formula, symmetry, case, method, distance between the Mo-Mo neighbours that the load stretches most (at 11.2% tensile strain) [Å], distance between the Mo-Mo neighbours that the load stretches most (at 12.5% tensile strain) [Å], distance between the Mo-Mo neighbours that the load stretches most (at 13.8% tensile strain) [Å], distance between the Mo-Mo neighbours that the load stretches most (at 15% tensile strain) [Å]
molybdenum, No. 229, "ordered Ag-for-Mo substitution (1 per 16 Mo sites), uncharged Mo15Ag ordered cell, symmetry Pm-3m, pulled along [100] under uniaxial stress", r2SCAN, 3.646, 3.703, 3.759, 3.809